DFT results

At the RPBE level, hexagonal Ru in P6_3/mmc (pure shear stress on the (0001) plane in the [2-1-10] direction) (remark: past the first instability in r2SCAN) shows a true shear stress at a shear strain of 21% of 15.0 GPa.